r²SCAN gives NbO8TaV2 (C222) a largest spin moment on one atom of 1.815 μB.
LDA predicts that a slab model of the (010) surface of Al2GaN3 (~14 Å slab cut parallel to {110} of the cubic parent structure, with Y occupying the outermost Al sites) has an ionization energy of 3.22 eV.
GGA-PBE gives a (100)-oriented surface of CHf2N (C2/m) (14.6 Å thick film) a mean distance to the nearest neighbour of 2.231 Å, a distance between the film's outermost nuclei of 12.88 Å and a shortest distance between two atoms of 2.181 Å.
r²SCAN predicts that GeMg4Si (P4/mmm) has a bulk modulus of 58 GPa.
GGA-PBE gives the (010) surface of ZrTi7N4 (Amm2) (10.5 Å film) a theoretical band gap of 0.00 eV.
GGA-PBE predicts that W substituting for Zr (next to 10 Si and 4 Zr) in HfZr3Si8 (C222) (16.7% W) has a lattice constant a of 5.043 Å, a lattice constant b of 8.894 Å, a lattice constant c of 8.605 Å, a mean distance from the doped site to its 14 nearest neighbours of 2.940 Å and a change in volume per atom of -2.764 %.
GGA-PBEsol predicts that TiTaNbC3 (Pm) has a lattice constant a of 5.390 Å, a lattice constant b of 3.114 Å and a lattice constant c of 7.618 Å.
GGA-PBEsol gives Mn_Fe^× (site 1 of 2) in F8Fe3Mn (Cmmm) (pure-element reservoirs, 24-atom supercell) (remark: not the ground state) a formation energy of -1.08 eV.
WC gives a (11-20)-oriented surface of SeTeZn2 (P3m1) (8.2 Å thick film) an ionization energy of 5.49 eV.
PET-OMat-S (machine-learned potential) gives B_i^× in linzhiite (FeSi2) (pure-element reservoirs, 24-atom supercell) a formation energy of 2.71 eV.
PBE+D3(BJ) predicts that a freestanding sheet of 3R-MoSSe (layer count 4) (remark: doubtful) has an electron affinity of 3.58 eV.
r2SCAN+rVV10 predicts that a sheet of Sb2SeTe2 (R3m) (1 layer) (remark: doubtful) has an ionization energy of 5.03 eV.